[r²SCAN+rVV10] CsIr4Ga3 (space group P4/mmm) (remark: the magnetic order is undecided): max. atomic moment = 0.34 Bohr magnetons, magnetization = 0.10 T, abs(P(EF)) = 34 %, energy of the lowest non-ferromagnetic order relative to the ferromagnetic state = 0.0 meV per magnetic atom